Mn1 Sb3 Zr5 in P63/mcm, hexagonal, niobium at the zirconium position (Nb_Zr) (8-fold site), 1/20 substitution by DFT-PBEsol (remark: doubtful: the cells may be in different spin or electronic states, so their differences needn't come from the stated change) → near-EF spin polarization -0.96 %, total magnetic moment per cell 4.991 μB, highest spin moment of any atom 2.424 μB
hafnium oxide (HfO2), (100) thin film, thickness ≈ 7 Å, Se substituted for the outermost O by DFT-PBEsol (remark: doubtful) → WF 3.95 eV
Ca1 O8 Te3 in C2/c, monoclinic by DFT (LDA) (remark: doubtful: it includes the strain energy of another functional's geometry) → E_form -1.82 eV/atom
Ni2 V1 Zn1 in P4/mmm, tetragonal, aluminum at the zinc position (Al_Zn), 1/8 substitution by DFT-HSE06 (remark: doubtful: it includes the strain energy of another functional's geometry) → substitution energy E_sub -0.78 eV
ordered Zr0.625Ti0.375N in P2/m, monoclinic by r2SCAN+SOC → density of states within about 0.4 eV of the Fermi energy 0.372 states/eV per atom
Ge1 Si4 Sn1 in P-3m1, trigonal, neutral vacancy on the silicon sublattice (V_Si) (site 3 of 4), 36-atom host supercell by DFT-r2SCAN → density of states within about 0.4 eV of the Fermi energy 0.174 states/eV per atom
Cu7 Sn1 in Fm-3m, cubic by DFT (LDA) (remark: doubtful) → density of states within about 0.4 eV of the Fermi energy 0.299 states/eV per atom
MoRh2Al in P4/mmm by DFT-r2SCAN → density of states within about 0.2 eV of the Fermi energy 0.338 states/eV per atom, average Fermi velocity 5.731 10⁵ m/s
Cu2 V1(10-10) in P6/mmm, hexagonal, 14.3-Å-thick slab by r2SCAN+rVV10 (remark: doubtful: it includes the strain energy of another functional's geometry) → surface energy per unit area 2.86 J/m^2
Ba2Pt2In in C2/c, (100) surface, 10.1 Å film by DFT (LDA) → density of states within about 0.2 eV of the Fermi energy 0.539 states/eV per atom
Sc1 Zn2 Zr1 in P4/mmm, tetragonal, neutral vacancy on the scandium sublattice (V_Sc), 32-atom host supercell by r2SCAN+SOC → density of states within about 0.4 eV of the Fermi energy 0.784 states/eV per atom
Bi1 O8 V2 Y1 in I-4m2, tetragonal by DFT (LDA) (remark: doubtful: it includes the strain energy of another functional's geometry) → E_form -2.83 eV/atom